We ran PBE on HgSiN2 (P3m1) (at 2.5 GPa) and found that its change in volume is -1.766 %.
We ran r2SCAN on ZnSnO2 (Imma) (at 4 gigapascals) and found that its computed smallest direct gap is 1.739 eV.